Simulation summary

Compound; Symmetry; Case; Functional; Remark; Result
gas-phase dissociative electron attachment e⁻ + InCl3(NCMe) → InCl3⁻ + MeCN; -; NCMe: acetonitrile; B2GP-PLYP-D3(BJ)//ωB97X-D3(BJ); not checked against measurements; thermodynamic energy threshold E_thr at 0 K -1.45 eV
amorphous In-Ga-Zn oxide (In:Ga:Zn = 1:1:2); -; "O atom (bonded to 1 In and 3 Zn; 3.09 Å from the defect) at an O vacancy holding two H (charge +2; as one H on metal and a hydroxyl; the missing O was bonded to 2 In and 2 Zn; nearest metals In at 2.0 Å, Zn at 2.5 Å, In at 2.8 Å, Zn at 3.1 Å and Zn at 3.5 Å)"; DFT-r2SCAN; "such values missed their lab check; a learned potential made the glass"; "nuclear quadrupole coupling constant C_Q of ¹⁷O -3.20 MHz; quadrupole asymmetry parameter η 0.12"
amorphous SiOCN containing 11 atomic percent hydrogen (modeled as Si40O40N18C10H14); -; reaction Si-C + H2 → Si-H + H-C of one molecule with one Si-C bond, lowest found in a search over such bonds; PBE0-D3(BJ) on r²SCAN+rVV10 geometries; "barely checked against measurements; the glass is a bond-switching model; probably about 0.2 eV too low, to judge by coupled cluster on molecules"; transition state energy E_TS (referenced to the free gas and pristine glass) 1.62 eV
SiHMe3 adsorbed on hydroxylated monoclinic HfO2(-111), with 2.3 terminal OH, 2.3 bridging OH and 2.3 H2O per nm²; -; coverage 0.76 per nm², intact; r²SCAN+rVV10; -; "closest bonding distance of adsorbate H to surface Hf 2.26 Å; largest change in Si-H bond length on adsorption 0.018 Å; largest change in Si-C bond length on adsorption -0.013 Å"
amorphous WO3 with 4.1 OH/nm² (model of the native oxide on W); -; reaction O-H* + Mo(NtBu)2(NMe2)2 → O-Mo(NtBu)2(NMe2)* + HNMe2 (Mo(NtBu)2(NMe2)2 = bis(tert-butylimido)bis(dimethylamido)molybdenum), 1.46 nm² cell; ωB97M-V//r²SCAN+rVV10; "not checked against measurements; a structure isn't fully relaxed; one patch of a glass that a learned potential made; other bonds change too; the product isn't quite the equation's"; ΔE_r for forming the adsorbed products from the non-interacting reactants -3.37 eV
gas-phase dissociative electron attachment e⁻ + Si(nPr)(OMe)3 → Si(nPr)(OMe)2 + OCH3⁻; -; -; r²SCAN-D4//ωB97X-D3(BJ); not checked against measurements; thermodynamic energy threshold E_thr at 0 K 3.49 eV
bare InP(110) surface; -; "surface P atom (bonded to 3 In, and to Hf of the adsorbate; 0.3 Å below the adsorbate-free surface's top heavy atom) beside the adsorbed product of the step HfCl4 → HfCl3* + Cl*, coverage 0.68 per nm²"; r²SCAN on r²SCAN+rVV10 geometries; the product may have lower forms; "ground-state Bader charge of P -1.12 e; final-state Bader charge of P, including the core-hole charge -1.04 e"
t-ZrO2 (112) slab in vacuum (P42/nmc, 8 cation layers); -; indexed on a 3.6 × 3.6 × 5.2 Å cell, with 3 NH3 taken up on each face per 37 Å² cell; PBEsol on r²SCAN+rVV10 geometries; "not checked against measurements; it may have no barrier to the lower form; only metastable"; "E_surf (mean of both faces, relative to the crystal and free NH3 at 0 K) 0.3 J m-2; E − E_ref (ref.: bulk monoclinic P21/c with isolated NH3 at 0 K) 164.1 meV per cation; E_ads per NH3 on the clean slab (negative if exothermic) -0.996 eV"
Ge/TiN(100) (single adatom, bare surface); -; -; transition-state theory on RPBE with r²SCAN+rVV10's prefactor; "the same calculation in r2SCAN+rVV10 missed its lab check on barriers; the program warned about an electronic state"; "rate constant k_hop(25 °C) per path, easiest direction 3.6 s⁻¹; rate constant k_hop(100 °C) per path, easiest direction 820 s⁻¹; rate constant k_hop(250 °C) per path, easiest direction 400000 s⁻¹; rate constant k_hop(400 °C) per path, easiest direction 1.3e+07 s⁻¹"
β-silicon nitride; P63/m, #176; nearest-neighbor C_N–Va_N pair, charge +1, spin 1/2, on the N site with 3 Si at a mean 1.74 Å and the N site with 3 Si at a mean 1.74 Å, about C1 symmetry, nucleus: Si with 4 N at 1.72 to 1.75 Å, 4.47 Å from the atom with the most spin; DFT-HSE06; "this charge is never the stable one; the isotropic part lacks core polarization"; "eigenvalue of A(²⁹Si) closest to zero -6.06 MHz; ²⁹Si A-tensor principal component of second-largest magnitude -6.13 MHz; silicon-29 hyperfine interaction along the principal axis of strongest coupling -8.43 MHz"
Ga(NMe2)3 adsorbed on bare wurtzite ZnO(10-10); -; coverage 0.75 per nm², intact; r²SCAN+rVV10; -; "q_ads (Bader, net) 0.16 e; ΔE_vac on adsorption -0.88 eV"
germanium-doped In2O3 (Ia-3) with [Ge_In] = 1.9×10²¹ cm⁻³ (6.25% of that sublattice); -; periodic array of neutral dopants, site beside 6 O, at the undoped r2SCAN lattice, site symmetry -3, no spin-orbit coupling; HSE06 on r²SCAN geometries; "not checked against measurements; another form is close in energy, and other methods may prefer it"; "Fermi velocity relative to that of the undoped band, corrected for supercell zone folding 1.03; unfolded-band spectral weight at k_F 96 %; fraction of the band's weight on germanium at the Fermi surface 3.7 %; percentage contribution of the replaced atom to the undoped band at the Fermi level 3.4 %"
reaction [TiO(C2H4O2)(H2O)4]²⁺ ⇌ [TiO(C2H3O2)(H2O)4]⁺ + H⁺ in aqueous solution; -; ligand, in any protonation state: acetate; ωB97M-V/SMD//B3LYP-D4 with no outer waters and a literature proton hydration energy; "this method missed its lab check; the method's mean absolute error on like measurements is 4.1 log units"; "dissociation constant (pKa, 25 °C) -7.7; Δ_rG⦵(25 °C) -43.7 kJ mol⁻¹"
OH⁻ formation from gaseous TaO2(OH) by electron-induced ion-pair dissociation, leaving TaO2⁺; -; -; CCSD(T)//ωB97X-D3(BJ); not checked against measurements; thermodynamic energy threshold E_thr at 0 K 11.69 eV
gas-phase reaction BH2(OiPr) → BH2 + OiPr; -; -; ωB97M(2)//PBE0-D3(BJ); not checked against measurements; enthalpy of bond dissociation at 298 K 597.8 kJ mol⁻¹
rutile SnO2; P42/mnm; Ti on Sn's site, neutral, 1e20 defects/cm³, averaged over directions; r²SCAN + T-matrix and Boltzmann transport; this method missed its lab check; "lattice thermal conductivity κ_L at 300 K for a boundary mean free path of 20 nm 11.2 W m-1 K-1; lattice thermal conductivity κ_L at 300 K for a boundary mean free path of 100 nm 21.4 W m-1 K-1; lattice thermal conductivity κ_L at 300 K for a boundary mean free path of 1000 nm 33.7 W m-1 K-1"